Q: What does HISS give for the Zn2BeMgTe4 (11-20) surface (space group P3m1) (film thickness 4.2 Å)?
A: The electron affinity is 2.57 eV.

Task: estimate the r2SCAN+rVV10 result for a sheet of BiSb2GaTe6 (space group P1) (1 layer) (remark: doubtful).
Answer: electron affinity 4.58 eV

Task: estimate the SCAN+rVV10 result for a sheet of ZrSe2I2 (space group C2/m) (4 layers).
Answer: electron affinity 4.50 eV

Task: estimate the HISS result for the PbBa2F6 (001) surface (space group Immm) (film thickness 19.2 Å).
Answer: electron affinity 0.42 eV

Task: estimate the LDA result for the (11-20) surface of GaAlP2 (space group R-3m) (5.8 Å film).
Answer: electron affinity 4.98 eV

Task: estimate the HSE06 result for the (001) surface of V2TiMoO8 (space group Immm) (9.8 Å film) (remark: doubtful).
Answer: electron affinity 5.24 eV

Task: estimate the HISS result for the (11-20) surface of Mg2PbS3 (space group P-3m1) (3.8 Å film).
Answer: electron affinity 2.68 eV

Task: estimate the TM result for the HgSnS2 (11-20) surface (space group P-3m1) (film thickness 3.6 Å).
Answer: electron affinity 3.59 eV

Task: estimate the rev-vdW-DF2 result for a sheet of HfW2O8 (space group P-3m1) (3 layers).
Answer: electron affinity 5.44 eV

Q: What does HISS give for a nanosheet of Ni2SeS3?
A: The electron affinity is 5.13 eV.

Task: estimate the HSE12s result for the ZnCa2O3 (100) surface (space group Cmc2_1) (film thickness 11.2 Å).
Answer: electron affinity 1.01 eV

Task: estimate the r2SCAN+rVV10 result for a sheet of SnGeSe2 (space group P21/m) (1 layer).
Answer: electron affinity 3.36 eV